First-principles data

Formula  Symmetry  Functional  Result
O-phase AlNbTi2  -  DFT-r2SCAN  C44 52.7 GPa; C55 68.7 GPa; C66 52.0 GPa
tetragonal In2S3  -  DFT-r2SCAN  C11 96.7 GPa; C12 27.6 GPa; C13 48.0 GPa; C33 73.8 GPa; C44 33.6 GPa; C66 10.6 GPa
Cs4O5Rh  I4  DFT-r2SCAN  C11 42.4 GPa; C12 22.5 GPa; C13 18.8 GPa; C33 38.4 GPa; C44 11.9 GPa; C66 23.0 GPa
Bi4MgO8  P1  DFT-r2SCAN  C45 -3.2 GPa; C46 -1.1 GPa; C56 -18.4 GPa
Te3Y4  I-43d  r²SCAN+rVV10  C11 157 GPa; C12 32.2 GPa; C44 26.3 GPa
C2La6NO2  C2/m  DFT-r2SCAN  C46 1.5 GPa
Ba2PtO4  I41/acd  DFT-r2SCAN  C11 201 GPa; C12 94.9 GPa; C13 73.9 GPa; C33 169 GPa; C44 12.2 GPa; C66 79.5 GPa
Nb4VW5  P4/mmm  DFT-r2SCAN  C11 386 GPa; C12 168 GPa; C13 176 GPa; C33 388 GPa; C44 51.7 GPa; C66 55.8 GPa
GaSe  C2/m  r²SCAN+rVV10  C11 105 GPa; C12 17.2 GPa; C13 27.1 GPa; C22 97.1 GPa; C23 10.9 GPa; C33 14.7 GPa
CsTe4  P21/c  r²SCAN+rVV10  C44 14.3 GPa; C55 7.4 GPa; C66 5.7 GPa; C15 2.7 GPa; C25 -0.7 GPa; C35 -1.9 GPa
N4OSc5  Immm  DFT-r2SCAN  C44 165 GPa; C55 153 GPa; C66 167 GPa
Ga2TaZr3  Fmm2  DFT-r2SCAN  C11 240 GPa; C12 90.0 GPa; C13 85.4 GPa; C22 222 GPa; C23 70.0 GPa; C33 234 GPa